DFT results

Within ωB97M-V/SMD//B3LYP-D4, Si–O bond cleavage by aqueous H$_2$PO$_4$⁻ in the low-k organosilicate cluster model Si(CH$_3$)(OH)$_2$-OSiH$_3$ (3 additional explicit water molecules, 1 M etchant, associative mechanism) (remark: this method missed its lab check) is found to have an electronic energy of the reactant complex relative to the separated reactants of -55.4 kJ/mol, an electronic energy of the first transition state relative to the separated reactants (Si-O forms) of -4.5 kJ/mol, an electronic energy of the intermediate relative to the separated reactants (adduct) of -13.5 kJ/mol, an electronic energy of the second transition state relative to the separated reactants (Si-O breaks and H transfer) of 19.1 kJ/mol and an electronic energy of the product complex relative to the separated reactants of -46.4 kJ/mol.

Within r²SCAN+rVV10, Te-doped t-HfO$_2$ (P42/nmc, 3.12% Te on cation sites) (zero external stress, random alloy modelled by one Hf$_{31}$TeO$_{64}$ SQS) (remark: the tetragonal cell is distorted, and is tetragonal only on average; the cell is held, and may deform if free; the atoms moved further after the cell was relaxed, which leaves some stress) is found to have an effective polar phonon frequency of 174 cm-1.

Within HSE06 on r²SCAN geometries, a Ga atom (bonded to 4 O; to 5 O without the defect; 2.27 Å from the defect) at an O vacancy (charge +2; the missing O was bonded to 3 Ga and 1 Zn; nearest metals Ga at 2.1 Å, Ga at 2.3 Å, Ga at 2.8 Å, Zn at 2.9 Å and Ga at 3.1 Å) in amorphous Ga-Zn-O with Ga:Zn = 5:1 (remark: such values missed their lab check; a learned potential made the glass; includes a lasting rearrangement of the glass) is found to have a quadrupole coupling C_Q of ⁷¹Ga of 15.2 MHz.

Within r²SCAN on HSE06 geometries, As on Al's site in alpha-Al2O3 in R-3c (charge -1, spin 1/2, about C3 symmetry, nucleus: Al with 6 O at 1.89 to 1.95 Å, 3.11 Å from the atom with the most spin) is found to have a quadrupole coupling eQVzz/h of ²⁷Al of 1.76 MHz and a net spin on the atom (in its Voronoi cell) of -0.001 electrons.

Within HSE, a Ge dangling bond (backed by two Ge and one O) with P in place of the Ge near the interface of Al2O3 on Ge(001) (interface 1 (Al$_2$O$_3$ on the upper Ge(001) face), 0.8 Å into the Ge) (remark: one site in one model) is found to have a net spin moment (charge state 0) of 0.00 μB, a length of the P atom's shortest bond, to O (charge state 0) of 1.694 Å and an intrinsic atomic orbital (IAO) charge of the P atom (charge state 0) of 0.35 e.

interstitial O near the interface of amorphous HfO2 on amorphous InGaZn4O7 (3.3 Å into the amorphous InGaZn4O7 from interface 1, bonded to 1 O + 2 Zn at charge 0, bonded to 1 Hf + 3 Zn at charge -2, Fermi level at the VBM of amorphous InGaZn4O7, against O2 molecules) was studied in HSE (remark: one site in one model; includes a wider rearrangement of the stack; the defect moves or rebonds away from this site; its depth differs with its charge; not checked against measurements), where its formation energy (charge -1) equals 2.80 eV.

Within r²SCAN, H interstitial in amorphous In-Ga-O (In:Ga = 1:5) (q = +1, hydroxyl site: O coordinated by Ga (1.88 Å), Ga (1.89 Å), next O 1.44 Å away from H) (remark: a learned potential made the glass; this method's wavenumbers just missed their lab check) is found to have a harmonic O-H stretch wavenumber of 2324 cm-1, a O-H bond length of 1.043 Å and a Bader charge of H of 0.65 e.

Within r²SCAN on r²SCAN+rVV10 geometries, a surface Si atom (bonded to 3 Si, and to B of the adsorbate; 0.3 Å below the adsorbate-free surface's top heavy atom) beside reacted BF3 (split into BF2 (on Si) and F (on Si)) on clean Si(100)-p(2×2) with buckled dimers (surface concentration Γ = 0.85 nm⁻²) (remark: other products may be lower) is found to have a Bader charge of Si (ground state) of 0.53 e and a Bader charge of Si (with the core hole, counting its charge) of -1.17 e.

the reaction H2* → 2 H* on Ir(111) precovered with 1.2 (MeCp) per nm² (1.61 nm² of surface per periodic cell) was studied in rev-vdW-DF2 (remark: this method missed its lab check on clean surfaces' barriers; a stray imaginary mode, so a lower structure may lie near; the saddle is mainly another motion than the bond's breaking; the clean surface's cell may differ in width; the clean surface's value is doubtful), where its energy of the transition state less that on the clean surface, both relative to the gas equals 0.04 eV.

the aqueous cleavage of the Si-C bond of Si(CH3)2(OH)-CH3 (a cluster model of a low-k organosilicate) by OH⁻ (3 further explicit waters, etchant at 1 mol/L, direct path with no adduct) was studied in r²SCAN-D4/SMD//B3LYP-D4 (remark: this method missed its lab check; the change with temperature is unreliable; B3LYP-D4 and ωB97M-V disagree, so the saddle may be misplaced), where its log10 of the Eyring rate per bond in s⁻¹ (80 °C, 1 mol/L of etchant) equals -10.3.

Within LDA on r²SCAN+rVV10 geometries, a free-standing (100) film of 6 cation layers cut from polar orthorhombic (Pca21) HfO2 (polar axis c, at -3% biaxial strain, bare) (remark: not checked against measurements) is found to have a surface energy (mean of both faces, relative to the equally strained crystal) of 1.97 J/m², an energy relative to the bulk monoclinic (P21/c) phase without strain of 577.2 meV per cation, an energy of the equally strained crystal that it was cut from relative to the bulk monoclinic (P21/c) phase without strain of 89.3 meV per cation and a magnitude of the difference between its faces' vacuum levels of 0.00 eV.

Within ωB97M-V//PBE0-D3(BJ), gaseous ZrI3 is found to have a ground-state spin multiplicity of 2.

Within r²SCAN molecular dynamics, the recoil ejection of O from the surface of α-cristobalite SiO2(101) with 4.9 Si-H per nm² (1.63 nm² slab at 0 K, O launched at 12.53 eV along the outward normal from 1.34 Å below the top atom, 2 bonds to substrate Si, single run) is found to have a gain in potential energy (at 4.49 fs) of 1.79 eV, a gain in potential energy (at 9.61 fs) of 5.07 eV, a gain in potential energy (at 15 fs) of 7.53 eV, a gain in potential energy (at 23.51 fs) of 9.38 eV, a gain in potential energy (at 34.95 fs) of 9.99 eV and a gain in potential energy (at 51.24 fs) of 10.54 eV.

an isolated pair of neutral As and Bi atoms (lowest electronic state found, relative to the separate atoms) was studied in scalar-relativistic CCSD(T) (remark: not checked against measurements; lacks spin-orbit coupling, which matters here), where its interaction energy (1.1 Å apart) equals 150.5 eV, its interaction energy (1.2 Å apart) equals 96.78 eV, its interaction energy (1.3 Å apart) equals 62.81 eV, its interaction energy (1.4 Å apart) equals 40.69 eV, its interaction energy (1.5 Å apart) equals 25.93 eV and its interaction energy (1.6 Å apart) equals 15.94 eV.

Within r²SCAN-D4//ωB97X-D3(BJ), the gas-phase dissociative electron attachment e⁻ + Rh(CO)4 → Rh(CO)3⁻ + CO (remark: not checked against measurements) is found to have a thermochemical threshold energy at 0 K of -1.33 eV.

Within HSE, an O atom (bonded to 4 Hf at 2.10 to 2.32 Å; 3.6 Å into the amorphous HfO2 from the interface) in a stack of amorphous La2O3 on amorphous HfO2 (remark: one small model of the interface) is found to have an intrinsic-atomic-orbital (IAO) charge of O (ground state) of -0.79 e.